Computed values

At the vdW-DF2 level, Sc3VO4Br4 (Fmm2) shows a largest local magnetic moment (spin contribution) of 1.808 Bohr magnetons.
According to r2SCAN, Cs2MoOF5 (I4mm) (-2.4% biaxial strain in the (001) plane) has a largest local magnetic moment (spin contribution) of 0.534 Bohr magnetons, an energy relative to the unstrained structure of 1.881 meV per atom and a mean in-plane stress σ∥ (positive = tensile) of -0.603 GPa.